[DFT-r2SCAN] Eu2Ir5P2 (R-3m): highest magnetic moment on any atom = 6.73 Bohr magnetons, μ_0M_s = 1.02 T, magnitude of the spin polarization at the Fermi level = 54 %, FM stabilisation energy against the most favourable competing order = 6 meV per magnetic atom
[DFT-r2SCAN] Li3Ni3In2 (I-42d): highest magnetic moment on any atom = 0.34 Bohr magnetons, μ_0M_s = 0.06 T, magnitude of the spin polarization at the Fermi level = 7 %, FM stabilisation energy against the most favourable competing order = 5 meV per magnetic atom
[DFT-HSE06] tetragonal RbAgCdSe2 (rubidium silver cadmium selenide) (I-4m2): calculated bandgap energy = 1.59 eV
[DFT-r2SCAN] half-Heusler lanthanum platinum bismuthide (F-43m): D_calc = 10.80 g/cm3, formation energy ΔEcp relative to the most competing phases = -72 meV atom⁻¹, atomisation energy per atom = 5.13 eV per atom, electronic DOS g(EF) = 0.01 per eV per atom